Measurements on TiO2 (anatase, I41/amd) find a hole mass of 0.8 m_e. DFT-PBEsol predicts that titania (TiO2) (P41212, tetragonal) (remark: doubtful) has a directionally averaged hole effective mass (harmonic mean) of 1.281 m0. DFT-r2SCAN gives C10H6Cl2N2S2 (P-1, triclinic) (remark: doubtful) a directionally averaged hole effective mass (harmonic mean) of 7.619 m0. DFT-PBEsol predicts that Al6As5Sb (P3m1, trigonal) has a directionally averaged hole effective mass (harmonic mean) of 0.278 m0, a Voigt–Reuss–Hill shear modulus of 37.23 GPa, a VRH-averaged elastic modulus E of 94.48 GPa, a c11 of 124.5 GPa and a c12 of 42.98 GPa. WC gives Cs2AgCoCl6 (cesium silver cobalt chloride) (P-3m1, trigonal) a directionally averaged hole effective mass (harmonic mean) of 3.332 m0. r²SCAN+rVV10 gives C7H11NO4 (P21, monoclinic) (at 1 GPa) a directionally averaged hole effective mass (harmonic mean) of 3.166 m0. BLYP gives Sc3GaAl2N6 (scandium gallium aluminum nitride) (Cm, monoclinic) (-1.6% uniaxial strain along [001]) a directionally averaged hole effective mass (harmonic mean) of 0.622 m0. DFT (LDA) gives YCuS2 (yttrium copper sulfide) (C2/m, monoclinic) (on the lattice of YCuSe2) a directionally averaged hole effective mass (harmonic mean) of 0.685 m0. r²SCAN+D3(BJ) predicts that CFC-12 (CCl2F2) (Fdd2, orthorhombic) (at 4 GPa) (remark: doubtful) has a directionally averaged hole effective mass (harmonic mean) of 5.161 m0. DFT-HSE06 gives MgHg4S3Se2 (R3m, rhombohedral) (remark: doubtful: the gap is so narrow that the bands may be inverted) a directionally averaged hole effective mass (harmonic mean) of 0.118 m0. r²SCAN+D3(BJ) gives C2Cl4N3P (Cmcm) a directionally averaged hole effective mass (harmonic mean) of 1.806 m0. DFT-r2SCAN gives Hf4Pt4InGaSb2 (I-4, tetragonal) a directionally averaged hole effective mass (harmonic mean) of 0.414 m0 and a median energy of optical transitions of 3.541 eV. DFT-r2SCAN gives SrLa2HfO6 (strontium lanthanum hafnium oxide) (R-3, rhombohedral) a directionally averaged hole effective mass (harmonic mean) of 1.702 m0. optPBE-vdW gives chloroform (CHCl3) (P63, hexagonal) (at 3 GPa) a directionally averaged hole effective mass (harmonic mean) of 3.054 m0. DFT-PBEsol gives CdZn6Se7 (R3m) a directionally averaged hole effective mass (harmonic mean) of 0.336 m0. DFT-r2SCAN predicts that C5FeSe5 (C2/c, monoclinic) (+2% biaxial strain in the (100) plane) has a directionally averaged hole effective mass (harmonic mean) of 1.216 m0. DFT (LDA) predicts that CsKPdSe2 (cesium potassium palladium selenide) (Imm2, orthorhombic) has a directionally averaged hole effective mass (harmonic mean) of 1.049 m0.